Task: estimate the LAK on r²SCAN geometries result for an O atom (bonded to 2 Ga and 1 Zn; 3.84 Å from the defect) at an O vacancy (charge 0; the missing O was bonded to 2 Ga and 1 Zn; nearest metals Ga at 1.2 Å, Ga at 1.6 Å, Zn at 2.1 Å, Zn at 2.8 Å and Ga at 3.2 Å) in amorphous gallium zinc oxide with an atomic Ga:Zn ratio of 1:1 (remark: such values missed their lab check; a learned potential made the glass).
Answer: ¹⁷O NMR quadrupolar coupling parameter C_Q 5.34 MHz

Q: What does DFT (r2SCAN) give for an O atom (bonded to 1 In, 1 Ga and 1 Zn; 3.37 Å from the defect) at an O vacancy holding one H (charge -1; as H on metal; the missing O was bonded to 1 In, 1 Ga and 1 Zn; nearest metals Ga at 1.5 Å, Zn at 1.7 Å, In at 2.3 Å, Zn at 3.0 Å and Zn at 3.3 Å) in amorphous InGaZnO4 of low density (5.24 g/cm³) (remark: such values missed their lab check; a learned potential made the glass; it may ionize in a larger cell; metals trap two of the electrons, and in HSE06 such forms are almost never as stable as charge +1)?
A: The ¹⁷O NMR quadrupolar coupling parameter C_Q is 4.83 MHz and the η_Q is 0.52.

Q: What does LAK on r²SCAN geometries give for an O atom (bonded to 1 In and 2 Ga; 3.17 Å from the defect) at interstitial H (charge -1; as H on metal; nearest metals In at 1.9 Å, In at 1.9 Å, Ga at 2.6 Å, In at 3.2 Å and Ga at 3.3 Å) in amorphous indium gallium oxide with an atomic In:Ga ratio of 2:1 (remark: such values missed their lab check; a learned potential made the glass; usually not the lowest form at this charge; includes a lasting rearrangement of the glass)?
A: The ¹⁷O NMR quadrupolar coupling parameter C_Q is 4.97 MHz.

Task: estimate the LAK on r²SCAN geometries result for an O atom (bonded to 1 In and 2 Zn; 3.81 Å from the defect) at interstitial H (charge -1; as a hydroxyl; nearest metals Ga at 2.4 Å, Ga at 2.5 Å, Zn at 2.5 Å, In at 2.7 Å and In at 2.7 Å) in amorphous oxide with a metal composition of In:Ga:Zn = 3:2:1 (remark: such values missed their lab check; a learned potential made the glass; it may ionize in a larger cell; metals trap two of the electrons, and in HSE06 such forms are almost never as stable as charge +1).
Answer: ¹⁷O NMR quadrupolar coupling parameter C_Q 4.28 MHz

Q: What does LAK on r²SCAN geometries give for an O atom (bonded to 3 In and 1 Zn at 2.04 to 2.21 Å) in amorphous oxide with a metal composition of In:Ga:Zn = 5:1:3 (defect-free, quenched sample 5) (remark: such values missed their lab check; a learned potential made the glass)?
A: The ¹⁷O NMR quadrupolar coupling parameter C_Q is 1.96 MHz.

Q: What does r²SCAN with semicore states give for an O atom (bonded to 3 In and 1 Ga at 1.86 to 2.33 Å) in amorphous In-Ga oxide (In:Ga = 3:1) (defect-free, quenched sample 7) (remark: such values missed their lab check; a learned potential made the glass)?
A: The ¹⁷O NMR quadrupolar coupling parameter C_Q is -2.15 MHz.

Q: What does DFT (r2SCAN) give for an O atom (bonded to 2 In and 2 Zn; 3.77 Å from the defect) at an O vacancy (charge +2; the missing O was bonded to 5 Zn; nearest metals Zn at 2.0 Å, Zn at 2.1 Å, Zn at 2.1 Å, Zn at 2.5 Å and Zn at 2.5 Å) in amorphous indium zinc oxide with an atomic In:Zn ratio of 1:2 (remark: such values missed their lab check; a learned potential made the glass; includes a lasting rearrangement of the glass)?
A: The ¹⁷O NMR quadrupolar coupling parameter C_Q is -2.65 MHz and the η_Q is 0.86.

Q: What does LAK on r²SCAN geometries give for an O atom (bonded to 1 In and 2 Ga at 1.85 to 2.10 Å) (the lower in coupling of 2 such) in amorphous indium gallium oxide with an atomic In:Ga ratio of 1:2 (defect-free, quenched sample 8) (remark: such values missed their lab check; a learned potential made the glass)?
A: The ¹⁷O NMR quadrupolar coupling parameter C_Q is 4.18 MHz.

Task: estimate the LAK on r²SCAN geometries result for an O atom (bonded to 3 In and 1 Ga at 1.90 to 2.29 Å) in amorphous oxide with a metal composition of In:Ga:Zn = 10:1:1 (defect-free, quenched sample 5) (remark: such values missed their lab check; a learned potential made the glass).
Answer: ¹⁷O NMR quadrupolar coupling parameter C_Q -1.51 MHz

Task: estimate the HSE06 on r²SCAN geometries result for an O atom (bonded to 3 Ga; 2.77 Å from the defect) at an O vacancy (charge 0; the missing O was bonded to 2 Ga and 1 Zn; nearest metals Ga at 1.6 Å, Ga at 1.9 Å, Zn at 2.6 Å, Ga at 3.0 Å and Ga at 3.1 Å) in amorphous oxide with a metal composition of In:Ga:Zn = 1:2:1 (remark: such values missed their lab check; a learned potential made the glass).
Answer: ¹⁷O NMR quadrupolar coupling parameter C_Q 6.34 MHz

Task: estimate the DFT (r2SCAN) result for an O atom (bonded to 1 Ga and 2 Zn; to 2 Ga and 2 Zn without the defect; 3.07 Å from the defect) at interstitial H (charge +1; as a hydroxyl; nearest metals Zn at 2.4 Å, Zn at 2.5 Å, Ga at 2.6 Å, Zn at 2.7 Å and Ga at 3.0 Å) in amorphous Ga-Zn oxide (Ga:Zn = 2:1) (remark: such values missed their lab check; a learned potential made the glass; includes a lasting rearrangement of the glass).
Answer: ¹⁷O NMR quadrupolar coupling parameter C_Q -3.57 MHz and η_Q 0.63

Task: estimate the HSE06 on r²SCAN geometries result for an O atom (bonded to 2 Ga and 1 Zn; 3.65 Å from the defect) at interstitial H (charge -1; as a hydroxyl; nearest metals Zn at 2.7 Å, In at 2.7 Å, In at 3.1 Å, Zn at 3.2 Å and Ga at 3.3 Å) in amorphous oxide with a metal composition of In:Ga:Zn = 1:4:1 (remark: such values missed their lab check; a learned potential made the glass; metals trap two of the electrons, and in HSE06 such forms are almost never as stable as charge +1).
Answer: ¹⁷O NMR quadrupolar coupling parameter C_Q 4.84 MHz

Q: What does LAK on r²SCAN geometries give for an O atom (bonded to 3 In and 1 Zn; 3.79 Å from the defect) at an O vacancy holding one H (charge +1; as H on metal; the missing O was bonded to 1 In and 3 Zn; nearest metals Zn at 1.9 Å, Zn at 2.3 Å, Zn at 2.5 Å, In at 2.8 Å and Zn at 3.8 Å) in amorphous oxide with a metal composition of In:Ga:Zn = 2:1:2 (remark: such values missed their lab check; a learned potential made the glass)?
A: The ¹⁷O NMR quadrupolar coupling parameter C_Q is -2.26 MHz.

Q: What does r²SCAN with semicore states give for an O atom (bonded to 1 Ga and 3 Zn at 1.82 to 2.12 Å) in amorphous gallium zinc oxide with an atomic Ga:Zn ratio of 1:5 (defect-free, quenched sample 5) (remark: such values missed their lab check; a learned potential made the glass)?
A: The ¹⁷O NMR quadrupolar coupling parameter C_Q is -3.68 MHz.

Q: What does DFT (r2SCAN) give for an O atom (bonded to 2 Ga and 1 Zn; 2.42 Å from the defect) at interstitial H (charge +1; as a hydroxyl; nearest metals Ga at 2.5 Å, Ga at 2.5 Å, Ga at 2.8 Å, Zn at 3.1 Å and Zn at 3.3 Å) in amorphous Ga-Zn oxide (Ga:Zn = 5:1) (remark: such values missed their lab check; a learned potential made the glass)?
A: The ¹⁷O NMR quadrupolar coupling parameter C_Q is 5.72 MHz and the η_Q is 0.20.

Task: estimate the DFT (r2SCAN) result for an O atom (bonded to 1 In and 2 Ga; 3.82 Å from the defect) at interstitial H (charge -1; as a hydroxyl; nearest metals Ga at 2.5 Å, Ga at 2.5 Å, Ga at 2.6 Å, Ga at 2.6 Å and Ga at 2.9 Å) in amorphous indium gallium oxide with an atomic In:Ga ratio of 1:5 (remark: such values missed their lab check; a learned potential made the glass; metals trap two of the electrons, and in HSE06 such forms are almost never as stable as charge +1; includes a lasting rearrangement of the glass).
Answer: ¹⁷O NMR quadrupolar coupling parameter C_Q 6.03 MHz and η_Q 0.13

Q: What does DFT (r2SCAN) give for an O atom (bonded to 3 Ga; 3.62 Å from the defect) at interstitial H (charge -1; as H on metal; nearest metals In at 1.9 Å, In at 2.0 Å, Ga at 3.0 Å, Ga at 3.2 Å and In at 3.4 Å) in amorphous In-Ga-Zn oxide (In:Ga:Zn = 2:3:1) (remark: such values missed their lab check; a learned potential made the glass; the structure isn't a minimum in HSE06; usually not the lowest form at this charge)?
A: The ¹⁷O NMR quadrupolar coupling parameter C_Q is 5.82 MHz and the η_Q is 0.25.

Q: What does HSE06 on r²SCAN geometries give for an O atom (bonded to 2 In and 2 Zn; 2.95 Å from the defect) at an O vacancy (charge 0; the missing O was bonded to 4 Zn; nearest metals Zn at 1.6 Å, Zn at 1.7 Å, Zn at 1.8 Å, Zn at 2.5 Å and In at 3.0 Å) in amorphous indium zinc oxide with an atomic In:Zn ratio of 1:5 (remark: such values missed their lab check; a learned potential made the glass; it may ionize in a larger cell; the sign means little, as η is near 1)?
A: The ¹⁷O NMR quadrupolar coupling parameter C_Q is 2.80 MHz.

Q: What does HSE06 on r²SCAN geometries give for an O atom (bonded to 1 Ga and 3 Zn; 3.58 Å from the defect) at an O vacancy holding one H (charge -1; as H on metal; the missing O was bonded to 4 Zn; nearest metals Zn at 1.7 Å, Zn at 2.0 Å, Zn at 2.3 Å, Zn at 2.7 Å and Zn at 3.3 Å) in amorphous gallium zinc oxide with an atomic Ga:Zn ratio of 1:2 (remark: such values missed their lab check; a learned potential made the glass; it may ionize in a larger cell; metals trap two of the electrons, and in HSE06 such forms are almost never as stable as charge +1; includes a lasting rearrangement of the glass)?
A: The ¹⁷O NMR quadrupolar coupling parameter C_Q is 2.11 MHz.

Task: estimate the LAK on r²SCAN geometries result for an O atom (bonded to 3 In and 1 Zn; 3.04 Å from the defect) at interstitial H (charge -1; as a hydroxyl; nearest metals Zn at 2.3 Å, In at 2.5 Å, Zn at 2.5 Å, In at 2.7 Å and In at 3.0 Å) in amorphous In-Ga-Zn oxide (In:Ga:Zn = 3:1:1) (remark: such values missed their lab check; a learned potential made the glass; metals trap two of the electrons, and in HSE06 such forms are almost never as stable as charge +1).
Answer: ¹⁷O NMR quadrupolar coupling parameter C_Q 1.23 MHz

Q: What does HSE06 on r²SCAN geometries give for an O atom (bonded to 1 Ga and 3 Zn; 3.64 Å from the defect) at an O vacancy (charge 0; the missing O was bonded to 1 Ga and 3 Zn; nearest metals Ga at 1.6 Å, Zn at 1.6 Å, Zn at 2.1 Å, Zn at 2.4 Å and Ga at 3.4 Å) in amorphous oxide with a metal composition of In:Ga:Zn = 1:3:6 (remark: such values missed their lab check; a learned potential made the glass)?
A: The ¹⁷O NMR quadrupolar coupling parameter C_Q is 2.49 MHz.

Q: What does HSE06 on r²SCAN geometries give for an O atom (bonded to 1 In and 2 Ga; 3.26 Å from the defect) at an O vacancy (charge 0; the missing O was bonded to 3 In and 1 Ga; nearest metals In at 1.7 Å, In at 2.0 Å, In at 2.4 Å, Ga at 2.4 Å and Ga at 3.4 Å) in amorphous indium gallium oxide with an atomic In:Ga ratio of 1:1 (remark: such values missed their lab check; a learned potential made the glass)?
A: The ¹⁷O NMR quadrupolar coupling parameter C_Q is 3.77 MHz.

Task: estimate the LAK on r²SCAN geometries result for an O atom (bonded to 1 In, 1 Ga and 2 Zn at 1.95 to 2.26 Å) in amorphous In-Ga-Zn oxide (In:Ga:Zn = 2:1:3) (defect-free, quenched sample 5) (remark: such values missed their lab check; a learned potential made the glass).
Answer: ¹⁷O NMR quadrupolar coupling parameter C_Q 2.26 MHz

Q: What does LAK on r²SCAN geometries give for an O atom (bonded to 4 In; 2.63 Å from the defect) at an O vacancy (charge 0; the missing O was bonded to 3 In and 1 Zn; nearest metals In at 1.2 Å, In at 2.2 Å, In at 2.4 Å, Zn at 2.6 Å and In at 3.6 Å) in amorphous In-Zn oxide (In:Zn = 2:1) (remark: such values missed their lab check; a learned potential made the glass; it may ionize in a larger cell)?
A: The ¹⁷O NMR quadrupolar coupling parameter C_Q is -1.82 MHz.

Task: estimate the HSE06 on r²SCAN geometries result for an O atom (bonded to 3 Ga; 3.85 Å from the defect) at an O vacancy holding two H (charge +2; as one H on metal and a hydroxyl; the missing O was bonded to 3 Ga; nearest metals Ga at 1.9 Å, Ga at 2.3 Å, Ga at 2.5 Å, Ga at 2.7 Å and Ga at 2.9 Å) in amorphous-phase Ga2O3 (remark: such values missed their lab check; a learned potential made the glass).
Answer: ¹⁷O NMR quadrupolar coupling parameter C_Q 3.90 MHz

Task: estimate the DFT (r2SCAN) result for an O atom (bonded to 2 In and 3 Zn; 3.11 Å from the defect) at an O vacancy with one H 4.2 Å away (charge +1; as H on metal; the missing O was bonded to 3 In and 1 Zn; the metals nearest to the vacant site are In at 2.0 Å, In at 2.3 Å, In at 2.5 Å, Zn at 2.6 Å and Zn at 2.6 Å) in amorphous In-Zn oxide (In:Zn = 1:1) (remark: such values missed their lab check; a learned potential made the glass).
Answer: ¹⁷O NMR quadrupolar coupling parameter C_Q 0.70 MHz and η_Q 0.65

Task: estimate the r²SCAN with semicore states result for an O atom (bonded to 2 In and 1 Zn at 1.93 to 2.11 Å) in amorphous indium zinc oxide with an atomic In:Zn ratio of 5:1 (defect-free, quenched sample 3) (remark: such values missed their lab check; a learned potential made the glass).
Answer: ¹⁷O NMR quadrupolar coupling parameter C_Q 3.64 MHz